According to r²SCAN+rVV10, AuFr₃Po (P6₃/m, hexagonal) has a permittivity at 633 nm (ε1) of 4.9 and a permittivity at 633 nm (ε2) of 0.65.
According to DFT-r2SCAN, TiPd5Al (P4/mmm) has a permittivity at 633 nm (ε1) of 17 and a permittivity at 633 nm (ε2) of 41.